Tl2ZrF6 (P-3m1) by SOGGA → calculated VBM–CBM gap 4.7 eV
ScZrIn6 (P4/mmm) by DFT-LDA → heat of formation -0.4 eV/atom
CsAcTeSe (R3m, #160), [11-20] axis strained uniaxially by -0.5% by MACE-MPA-0 (machine-learned potential) → average volume per atom 44 A^3/atom
KCuSe (P-6m2, #187) by r2SCANh → calculated E_g^dir 1.216 eV